formula & case & method & remark & result \\
\hline
the aqueous cleavage of the Si-O bond of Si(CH2CH2CF3)(CH3)2-OSiH3 (a cluster model of a silylated oxide or low-k film) by water (helped by H3PO4) & 3 further explicit waters, etchant at 1 mol/L, direct path with no adduct & LC-ωPBE-D3(BJ)/SMD//B3LYP-D4 & this method missed its lab check; the change with temperature is unreliable & per-bond log10 TST rate (rate in s⁻¹) for 1 M etchant at T = 80 °C -4.3; per-bond log10 TST rate (rate in s⁻¹) for 1 M etchant at T = 160 °C -3.2 \\
aqueous-phase Ge–Ge cleavage reaction of Ge(GeH₃)(OH)₂-GeH₃ (a cluster model for Ge) with HF & with 2 extra water molecules treated explicitly, 1 mol L⁻¹ etchant, direct pathway involving no adduct & ωB97M-V/C-PCM//B3LYP-D4 & this method missed its lab check; the change with temperature is unreliable; ωB97M-V's barriers for Ge and SiGe are far above those from measured etch rates & per-bond log10 TST rate (rate in s⁻¹) for 1 M etchant at T = 80 °C -10.7 \\
H₃PO₄-mediated Si–N bond breaking with H₃O⁺ participation in the Si(NH₂)₃-NH₂ cluster model of SiN_x in aqueous media & associative route in 1 M pre-associated etchant with 3 extra explicit solvent waters & ωB97M-V/C-PCM//B3LYP-D4 & this method missed its lab check; the change with temperature is unreliable; ωB97M-V's Si-N barriers are far below those from measured etch rates & log10 of the pseudo-first-order Eyring rate constant per bond in s⁻¹ at 80 °C and 1 mol/L preassociated etchant 2.1; log10 of the pseudo-first-order Eyring rate constant per bond in s⁻¹ at 160 °C and 1 mol/L preassociated etchant 4.0 \\
the aqueous cleavage of the Zr-N bond of Zr(OH)3-NHZr(OH)3 (a cluster model of the oxidised surface of a nitride of Zr) by HF2⁻ & 3 further explicit waters, etchant at 1 mol/L, a path on which the metal first binds the new group & ωB97M-V/C-PCM//B3LYP-D4 & this method missed its lab check; the change with temperature is unreliable; the metal has fewer neighbors than in many solids, so may react far more easily than its film; the metal may hold too few waters; ωB97M-V's barriers on metals are below measured ones; forms with a further bridge, which can be much lower, were left out & per-bond log10 TST rate (rate in s⁻¹) for 1 M etchant at T = 80 °C 1.6 \\
Ge–H cleavage through NH₃-assisted water attack on GeH₃-H in aqueous solution & with 3 extra water molecules treated explicitly, 1 mol L⁻¹ etchant, direct pathway involving no adduct & DLPNO-CCSD(T)/CBS//B3LYP-D4 plus ωB97M-V/SMD solvation & this method missed its lab check; the change with temperature is unreliable; ωB97M-V's barriers for Ge and SiGe are far above those from measured etch rates & per-bond log10 TST rate (rate in s⁻¹) for 1 M etchant at T = 80 °C -12.7 \\
Ge-H bond oxidation of GeH₃-H by H₂O₂/HCl in water & 3 additional explicit water molecules, 1 M preassociated etchant, single-step oxidation & LC-ωPBE-D3(BJ)/SMD//B3LYP-D4 & this method missed its lab check; the change with temperature is unreliable; B3LYP-D4 and ωB97M-V disagree, so the saddle may be misplaced; ωB97M-V's barriers for Ge and SiGe are far above those from measured etch rates & log10 of the pseudo-first-order Eyring rate constant per bond in s⁻¹ at 80 °C and 1 mol/L preassociated etchant -10.9 \\
Si-C scission of SiF₃-CH₂Cl by OH⁻ in water, modelling a low-k film before or after plasma exposure & explicit solvation by 3 further H2O, 1 mol dm⁻³ etchant, by an associative mechanism & PBE0-D3(BJ)/SMD//B3LYP-D4 & this method missed its lab check; the change with temperature is unreliable & per-bond log10 TST rate (rate in s⁻¹) for 1 M etchant at T = 80 °C -5.6 \\
Zn–O bond scission in Zn(OH)(H₂O)₂–OSn(OH)₃ by the OH⁻ ion in water (cluster model of In-, Ga-, Zn- or Sn-based oxides like IGZO or ITO) & extra explicit H2O: 3, etchant: 1 mol/L, reaction type: hydrolysis & r2SCAN-D4/SMD//B3LYP-D4 & this method missed its lab check; the change with temperature is unreliable; the metal has fewer neighbors than in many solids, so may react far more easily than its film; the metal may hold too few waters; ωB97M-V's barriers on metals are below measured ones; forms with a further bridge, which can be much lower, were left out & per-bond log10 TST rate (rate in s⁻¹) for 1 M etchant at T = 80 °C 7.2 \\